First-principles data

| compound | system | theory | Cl-Y separation at the saddle point (bond formed in the reaction) [Å] | P-O separation at the saddle point (bond formed in the reaction) [Å] | P-Cl separation at the saddle point (bond broken in the reaction) [Å] | lower bound for the TS imaginary mode (magnitude) [cm⁻¹] |
|---|---|---|---|---|---|---|
| bare bixbyite Y2O3(111) surface | ligand transfer O* + PCl3 → O-PCl2* + Cl*, which hands Cl to a top Y atom (originally bonded to 5 O), 1.94 nm² supercell | r2SCAN+rVV10 | 2.87 | 1.72 | 2.29 | 76 |